Simulation summary

## cubic AlTe (aluminium monotelluride) (No. 216)
LDA results
volume: 32 Å³/atom

## Mg2ZnO3 (P4/nmm)
PET-OMat-S (machine-learned potential) results
volume: 10 Å³/atom